First-principles data

| Compound | Symmetry | System | Method | Remark | Result |
|---|---|---|---|---|---|
| orthorhombic lead tin tetrafluoride | C2221 | -1% biaxial strain in the (010) plane | DFT (PBEsol) | - | E_strain 1.220 meV per atom; average of the two in-plane principal stresses (tension taken as positive) -0.983 GPa |
| NiAs-type nickel bismuthide | P63/mmc | +1.6% biaxial strain in the (11-20) plane, other dimensions held | MACE-MPA-0 (machine-learned potential) | - | E_strain 5.898 meV per atom; average of the two in-plane principal stresses (tension taken as positive) 2.856 GPa |
| monoclinic SnGe | Cm | -1% biaxial strain in the (001) plane | PET-OMat-S (machine-learned potential) | - | E_strain 1.039 meV per atom; average of the two in-plane principal stresses (tension taken as positive) -0.687 GPa |
| rhombohedral Ti3Cu2TeP6O24 | R3 | -3% biaxial strain in the (0001) plane | DFT (PBEsol) | doubtful: the cell isn't fully relaxed | E_strain 10.99 meV per atom; average of the two in-plane principal stresses (tension taken as positive) -3.944 GPa |
| monoclinic PtZrS4 | P2/m | +1.2% uniaxial strain along [010] | MACE-MPA-0+D3(BJ) (machine-learned potential) | - | E_strain 1.263 meV per atom; uniaxial stress (tension positive) 1.676 GPa |
| alpha-elemental tin | Fd-3m | +3% uniaxial strain along [111], other dimensions held | GFN1-xTB (tight binding) | - | E_strain 9.257 meV per atom; uniaxial stress (tension positive) 2.826 GPa |
| WMo3S8 | Imm2 | -1% biaxial strain in the (010) plane | PET-OMat-S+D3(BJ) (machine-learned potential) | - | E_strain 2.865 meV per atom; average of the two in-plane principal stresses (tension taken as positive) -2.689 GPa |
| rhombohedral Au2Ba3 | R-3 | +2% biaxial strain in the (0001) plane | CHGNet 0.3.0 (machine-learned potential) | - | E_strain 2.532 meV per atom; average of the two in-plane principal stresses (tension taken as positive) 0.497 GPa |
| orthorhombic Re2YSiC | Cmcm | -2% biaxial strain in the (001) plane | PET-OMat-S (machine-learned potential) | - | E_strain 14.19 meV per atom; average of the two in-plane principal stresses (tension taken as positive) -7.614 GPa |
| tetragonal SnBaO2 | P4mm | -1.5% biaxial strain in the (001) plane | DFT-LDA | doubtful: it relaxed to a cell whose proportions differ from the given one's by over 8% | E_strain 2.787 meV per atom; average of the two in-plane principal stresses (tension taken as positive) -1.703 GPa |
| orthorhombic HgAg2Sr | Cmcm | +1.2% uniaxial strain along [001] | CHGNet 0.3.0 (machine-learned potential) | - | E_strain 0.229 meV per atom; uniaxial stress (tension positive) 0.236 GPa |
| rhombohedral Al2Ga2Sc3LuO12 | R3 | +1.2% uniaxial strain along [0001] | revTPSS | doubtful: it includes the strain energy of another functional's geometry | E_strain 3.082 meV per atom |
| rhombohedral GaInO3 | R3c | -1% biaxial strain in the (10-10) plane | DFT (PBEsol) | - | E_strain 2.106 meV per atom; average of the two in-plane principal stresses (tension taken as positive) -2.785 GPa |
| ScAlO3 | R3 | -1.5% biaxial strain in the (0001) plane, other dimensions held | DFT (PBEsol) | - | E_strain 8.033 meV per atom; average of the two in-plane principal stresses (tension taken as positive) -8.581 GPa |
| PtPdCo2Si4 | Pm | -2% uniaxial strain along [010] | optB88-vdW | doubtful: it includes the strain energy of another functional's geometry | E_strain 3.402 meV per atom |
| ZrSi2O6 | C222 | -4.5% biaxial strain in the (100) plane, other dimensions held | DFT (PBEsol) | - | E_strain 45.74 meV per atom; average of the two in-plane principal stresses (tension taken as positive) -8.871 GPa |
| tetragonal TaZr2HfO8 | P-4m2 | -2% biaxial strain in the (100) plane | DFT (PBEsol) | - | E_strain 9.795 meV per atom; average of the two in-plane principal stresses (tension taken as positive) -6.983 GPa |
| tetragonal Co5Fe2 | I4/mmm | -1.5% biaxial strain in the (001) plane, other dimensions held | r2SCAN meta-GGA | doubtful | E_strain 7.082 meV per atom; average of the two in-plane principal stresses (tension taken as positive) -7.131 GPa |
| cubic TiZrBa2O6 | Fm-3m | +4.5% biaxial strain in the (001) plane | rigid-ion Morse (force field) | - | E_strain 40.05 meV per atom; average of the two in-plane principal stresses (tension taken as positive) 9.524 GPa |
| monoclinic GeSi3O8 | C2 | +2.4% biaxial strain in the (001) plane | rigid-ion Morse (force field) | - | E_strain 1.611 meV per atom; average of the two in-plane principal stresses (tension taken as positive) 0.605 GPa |
| CdI2-type hafnium(IV) selenide | - | +0.75% biaxial strain in the (0001) plane | r2SCAN+rVV10 | - | E_strain 1.217 meV per atom; average of the two in-plane principal stresses (tension taken as positive) 1.089 GPa |
| orthorhombic TiHf3O8 | Immm | +2.25% biaxial strain in the (001) plane | PET-OMAD-S (machine-learned potential) | - | E_strain 20.47 meV per atom; average of the two in-plane principal stresses (tension taken as positive) 11.73 GPa |
| Ir2CoNiSi4 | Pm | +3.6% shear strain between [001] and [010] | MACE-MPA-0 (machine-learned potential) | - | E_strain 6.909 meV per atom; shear stress 4.580 GPa |
| rhombohedral MnCdO2 | R-3m | +2.25% biaxial strain in the (0001) plane, other dimensions held | MACE-MPA-0 (machine-learned potential) | not the ground state | E_strain 13.32 meV per atom; average of the two in-plane principal stresses (tension taken as positive) 7.036 GPa |